crystal; space group; system; theory; surface formation energy [J/m2]
(010)-oriented InGaS2 surface; P2_1/m; thickness t = 11.0 Å; r2SCAN+rVV10; 0.39